DFT results

- L12 YTl₃: hybrid DFT (HSE06) computed E_gap 0.00 eV [experiment: band gap = 0 eV (L1_2, a metal, no gap)]
- ZrCr₆Ge₆ in P6/mmm, No. 191, neutral Ge vacancy (V_Ge) (site 1 of 3), 39-atom supercell, referenced to the pure elements: DFT (r2SCAN) defect formation energy 2.58 eV
- MgPt₃O₈ in R3̄m, No. 166: rVV10 heat of formation -0.92 eV per atom
- Hf₂Te₃ in R3̄, No. 148, P substitutional on Te (P_Te), site fraction 1/18: hybrid DFT (HSE06) D(E) averaged from about 0.4 eV below to about 0.4 eV above EF 0.351 states/eV per atom
- Au8Ag3In2 in Cmmm: DFT (r2SCAN) lattice parameter a 7.798 Å, unit-cell edge length b 17.06 Å, c lattice constant 3.921 Å
- BaCdOPo in P63mc: r²SCAN+D4 computed direct band gap 1.187 eV
- PbBi₂Po₄ in R3̄m, No. 166, 2D form, 1-layer: r²SCAN+rVV10+SOC (remark: doubtful) workfunction 4.42 eV
- SrIrIn₄ in Pmma, No. 51, Zn substitutional on In (Zn_In) (next to 2 Ir), site fraction 1/16: DFT (r2SCAN) lattice parameter a 8.631 Å, unit-cell edge length b 4.323 Å, c lattice constant 7.696 Å, average distance from the dopant site to its 2 nearest neighbors 2.520 Å, lattice volume change on a per-atom basis -1.477 %